According to DFT (PBEsol), TiSiO4 (space group Cmmm) has a mass per unit volume of 4.253 g/cm3, a ⟨d_NN⟩ of 1.825 Å, an a of 6.239 Å, a b-axis length of 6.295 Å, a lattice constant c of 2.783 Å and a ⟨d_NN⟩ (Ti site, 6-fold coordination) of 1.939 Å.
At the revPBE level, AgSn2 (space group R-3m) (remark: doubtful: the k-mesh, or the interpolation on it, may be too coarse) shows a DOS near E_F (about ±0.2 eV) of 0.410 states/eV per atom and an average v_F of 11.26 10⁵ m/s.